{"formula": "α-cristobalite SiO2(101) surface with a single-silanol density of 4.9 nm⁻²", "case": "reaction O-Hf(NEtMe)3* + AcOH → O-Hf(NEtMe)2(OAc)* + HNEtMe (co-reactant's ligand exchange; following O-H* + Hf(NEtMe)4 → O-Hf(NEtMe)3* + HNEtMe; the grafted Hf is bonded to one O and one OH of the surface), 1.63 nm² slab cell", "xc": "HSE06-D3(BJ)//r2SCAN+rVV10", "remark": "r2SCAN+rVV10 missed its lab check on barriers; a higher saddle may lie on the way; other bonds change too; the saddle may be that of another motion", "reverse barrier (from the adsorbed products) [eV]": 1.45}
{"formula": "single N-for-O substitution in an amorphous InGaZnO4 model obtained by cooling at 270 K ps⁻¹", "case": "mean over sites, Fermi level at the conduction band minimum, against ½N2 and ½O2", "xc": "HISS", "remark": "a learned potential made the glass; not checked against measurements, and a related check on crystals missed", "formation energy (charge +1) [eV]": 6.23, "formation energy (charge -1) [eV]": 3.66}
{"formula": "the reactant complex of the gas-phase oxidative addition Ru(C2H5)Cp(CO) + NH3 → RuH(C2H5)(NH2)Cp(CO)", "case": "singlet", "xc": "ωB97M-V//ωB97X-D3(BJ)", "remark": "not checked against measurements", "enthalpy at 298 K relative to the separated reactants [kJ/mol]": -52.1}
{"formula": "initially clean InP(110) with 2.0 adsorbed HCl molecules per nm²", "case": "lateral cell area of 1.47 nm²", "xc": "r2SCAN+rVV10", "mean Bader charge before the modification (surface P bonded to 1 H of the added atoms) [e]": -0.82, "mean Bader charge after the modification (surface P bonded to 1 H of the added atoms) [e]": -0.14, "mean length of the intact back bonds to In before the modification (surface P bonded to 1 H of the added atoms) [Å]": 2.528, "mean length of the intact back bonds to In after the modification (surface P bonded to 1 H of the added atoms) [Å]": 2.563}
{"formula": "clean MgO(100)", "case": "etch step Br2(g) → Br (on 1 Mg) + Br (on 1 O) (Br2 breaking its Br-Br bond), periodic slab with a lateral area of 1.41 nm²", "xc": "HSE06-D3(BJ)//r2SCAN+rVV10", "remark": "not checked against measurements", "adsorption energy before reaction (negative if bound) [eV]": -0.91}
{"formula": "the gas-phase dissociative electron attachment e⁻ + TaFCl → TaCl⁻ + F", "xc": "r2SCAN-D4//ωB97X-D3(BJ)", "remark": "not checked against measurements; includes a large, rough spin-orbit shift; a ground state's spin is unsure", "thermochemical threshold energy at 0 K [eV]": 5.72}
{"formula": "otherwise H-covered Si(001)-2×1", "case": "band of the umbrella of SiH3 bonded to Si (mixed with the umbrella of SiH3 bonded to Ge; one mode per cell) at the reacting site after the step Si2H6(g) → SiH3* + SiH3* (at neighbouring atoms of two dimers in one row (bare Si and bare Ge)), 2.4 nm² cell", "xc": "rev-vdW-DF2", "remark": "the product may have lower forms", "harmonic wavenumber [cm-1]": 840}
{"formula": "a-In–Ga–Zn–O with cation ratio In:Ga:Zn = 3:1:1", "case": "Ga atom (bonded to 4 O; 3.23 Å from the defect) at interstitial H (charge -1; as H on metal; nearest metals In at 1.9 Å, In at 1.9 Å, Ga at 2.7 Å, Zn at 3.0 Å and Zn at 3.0 Å)", "xc": "HSE06 on r2SCAN geometries", "remark": "such values missed their lab check; a learned potential made the glass; usually not the lowest form at this charge; includes a lasting rearrangement of the glass", "quadrupole coupling C_Q of ⁷¹Ga [MHz]": -20.3}